First-principles data

| Crystal | Space group | System | Method | Remark | Surface energy [J/m²] |
|---|---|---|---|---|---|
| Zr2InN | Cmcm | (001) surface, 6.9 Å film | r2SCAN+SOC | doubtful: it includes the strain energy of another functional's geometry | 1.31 |
| MnAu2Ga | Fm-3m | (110) surface, 8.9 Å film | optPBE-vdW | doubtful: it includes the strain energy of another functional's geometry | 0.78 |